DFT-r2SCAN gives TiCrRh6 (P4/mmm) a quadrupole coupling size (Cr) of 2.21 MHz and a highest NQR line (Cr) of 1.10 MHz.
DFT-r2SCAN predicts that orthorhombic Bi2LaF11 (Ibam) has a quadrupole coupling size (Bi) of 46.2 MHz and a highest NQR line (Bi) of 7.70 MHz.
r²SCAN+rVV10 gives cubic N2H8PuCl6 (Fm-3m) a quadrupole coupling size (H) of 0.213 MHz, a highest NQR line (H) of 0.160 MHz, a field gradient Vzz (Cl) of 3.49 ×10²¹ V/m², a field gradient's asymmetry (Cl) of 0.23, a quadrupole coupling size (Cl) of 6.89 MHz and a highest NQR line (Cl) of 3.48 MHz.
r²SCAN+rVV10 gives monoclinic La6Ge2SbSe3 (C2/m) a quadrupole coupling size (Sb) of 31.2 MHz and a highest NQR line (Sb) of 8.78 MHz.
r²SCAN+U predicts that tetragonal CuLu2O4 (I4/mmm) has a quadrupole coupling size (Cu) of 18.2 MHz and a highest NQR line (Cu) of 9.08 MHz.
DFT-r2SCAN gives hexagonal CuThSi (P-6m2) a quadrupole coupling size (Cu) of 24.7 MHz, a highest NQR line (Cu) of 12.4 MHz, a field gradient Vzz (Si) of -0.12 ×10²¹ V/m² and a field gradient's asymmetry (Si) of 0.00.
DFT-r2SCAN predicts that hexagonal AlZnHf4C2 (P-6m2) has a quadrupole coupling size (Al) of 18.1 MHz, a highest NQR line (Al) of 5.42 MHz, a field gradient Vzz (C) of 0.28 ×10²¹ V/m² and a field gradient's asymmetry (C) of 0.00.
DFT-r2SCAN gives rhombohedral GaCuIrSr (R3m) a quadrupole coupling size (Cu) of 34.3 MHz, a highest NQR line (Cu) of 17.1 MHz, a field gradient Vzz (Ga) of 14.2 ×10²¹ V/m², a field gradient's asymmetry (Ga) of 0.00, a quadrupole coupling size (Ga) of 58.7 MHz and a highest NQR line (Ga) of 29.4 MHz.
DFT-r2SCAN gives Ni2CuZn6 (P-3m1) a quadrupole coupling size (Cu) of 1.41 MHz and a highest NQR line (Cu) of 0.707 MHz.
DFT-r2SCAN gives tetragonal CuLaCa2Ba (P4/mmm) a quadrupole coupling size (Ca) of 4.53 MHz, a highest NQR line (Ca) of 0.970 MHz, a field gradient Vzz (La) of -5.17 ×10²¹ V/m², a field gradient's asymmetry (La) of 0.00, a quadrupole coupling size (La) of 25.8 MHz and a highest NQR line (La) of 5.52 MHz.
DFT-r2SCAN predicts that La2CrAl3 (R-3m) has a quadrupole coupling size (Cr) of 2.49 MHz, a highest NQR line (Cr) of 1.24 MHz, a field gradient Vzz (Al) of 1.63 ×10²¹ V/m², a field gradient's asymmetry (Al) of 0.89, a quadrupole coupling size (Al) of 5.80 MHz and a highest NQR line (Al) of 1.56 MHz.
DFT-r2SCAN predicts that orthorhombic Hf4GeN2 (Cmcm) has a quadrupole coupling size (N) of 0.850 MHz and a highest NQR line (N) of 0.808 MHz.